The etch step (*Si)GeCl3 + Cl(g) → *Si• + GeCl4(g) (Cl• breaking the last Ge-Si back bond, from the Ge side; once the site has reacted with 2 Cl2) on Si₀.₅Ge₀.₅(100) 2×1 with a single Cl bonded to each dimer atom (initial bond lengths at one Ge site: Ge–Cl 2.17, 2.18, 2.19 Å, Ge–Si 2.53 Å, cell area 1.22 nm²) was studied in HSE06-D3(BJ)//r²SCAN+rVV10 (remark: not checked against measurements; includes the strain of a crowded layer; one random arrangement of the alloy; without the halogen atom's spin-orbit coupling), where its adsorption energy before reaction (negative if bound) equals -0.29 eV, its reaction energy (from the separated reactants to the separated products) equals -3.49 eV and its reaction energy (from the separated reactants to the adsorbed products, before desorption) equals -3.92 eV.